Calculated properties

titanium orthosilicate (TiSiO₄) (F222) / PBE (remark: doubtful) / effective mass of electrons 2.15 m_e
barium zirconium tin oxide (Ba₃ZrSn₂O₉) (Pmm2), constrained to the Ba₃ZrTi₂O₉ lattice / vdW-DF2 / effective mass of electrons 0.27 m_e
tin zinc sulfide (SnZnS₂) (P-6m2), constrained to the PbZnS₂ lattice / LDA / effective mass of electrons 0.55 m_e
lithium tantalum niobium oxide (Li₂TaNbO₆) (Pmm2) / BLYP (remark: doubtful) / effective mass of electrons 0.48 m_e
lithium orthoantimonate (Li₃SbO₄) (Pmn2₁) / LDA / effective mass of electrons 0.52 m_e
HfGe₂TiO₈ (C2/m), under biaxial strain of +2% in the (010) plane, other dimensions fixed / GLLB-SC / effective mass of electrons 0.53 m_e
tungsten molybdenum telluride (WMoTe₄) (P-6m2) / LDA+SOC / effective mass of electrons 0.45 m_e
cadmium silicon diphosphide (CdSiP₂) (I-42d) / r2SCAN / effective mass of electrons 0.34 m_e
In₂SeS (R3m) / LDA / effective mass of electrons 0.08 m_e
sodium tetrathiotantalate (Na₃TaS₄) (I-43m) / revTPSS / effective mass of electrons 1.24 m_e
TiGeSiO6 (P2), -3% uniaxial strain along [010], other dimensions held / GLLB-SC (remark: doubtful) / effective mass of electrons 4.29 m_e
wurtzite AlN (P63mc), +1.6% uniaxial strain along [0001], other dimensions held / PBEsol+D3 / effective mass of electrons 0.35 m_e
scandium indium aluminum nitride (ScInAl₂N₄) (Ama2) / PBEsol / effective mass of electrons 0.25 m_e
Al₂B₂N₃P (Pmm2), pressurized to 2 GPa / rev-vdW-DF2 / effective mass of electrons 0.42 m_e
ScSbO₄ (Cmmm), [001], [010] shear strain component = +3.6% / LDA / effective mass of electrons 0.32 m_e
magnesium cadmium zinc selenide (MgCdZnSe₃) (P3m1) / PBEsol / effective mass of electrons 0.11 m_e
hafnium(IV) silicate (HfSiO₄) (I4₁/amd) / WC (remark: doubtful) / effective mass of electrons 4.09 m_e
Ge3TiO8 (Immm), on the lattice of Ge3SiO8 / PBEsol (remark: doubtful) / effective mass of electrons 1.32 m_e
strontium aluminum tin oxide (SrAl₂SnO₆) (R3) / PBE / effective mass of electrons 0.34 m_e
scandium indium nitride (ScInN₂) (R-3m), ε_[1-100] = +3%, uniaxial / PBE / effective mass of electrons 0.21 m_e
Ag₅PS₄Cl₂ (Amm2) / r2SCAN / effective mass of electrons 0.26 m_e
sodium magnesium selenide (Na₂MgSe₂) (Ibam), uniaxially strained by +2.4% along [001], zero transverse strain / LDA / effective mass of electrons 0.20 m_e
silver monobromide (AgBr) (F-43m), +1% isotropic strain within the (001) plane / PBEsol+D3(BJ) / effective mass of electrons 0.16 m_e; vs expt.: unstrained AgBr (Fm-3m): electron mass = 0.29 m_e (polaron)
barium strontium fluoride (BaSrF₄) (P4/mmm) / mBJ / effective mass of electrons 1.61 m_e